Computed values

Task: estimate the transition-state theory on optB88-vdW//r²SCAN+rVV10 (no better than guessing on published processes) result for the initial uptake of tricarbonyl(trimethylenemethane)ruthenium after the inhibitor acetylacetone (enol) (100 Pa; a full layer wherever it stays) on wurtzite CoO(0001) with 5.7 bridging OH per nm² (a model of cobalt's native oxide) versus amorphous SiO2 with 4.1 OH per nm² (precursor pressure of 10 Pa) (remark: r2SCAN+rVV10 missed its lab check on sticking probabilities; first steps on ideal surfaces, not a film's selectivity; one patch of a glass that a learned potential made; the reference surface relaxed to a lower form; the slab has a lower form; this approach missed its lab check on selectivity; this method nearly closes the oxide's gap; uptake on oxidised Co is rough).
Answer: log₁₀(r(oxidised Co)/r(SiO2)), T = 150 °C -21.0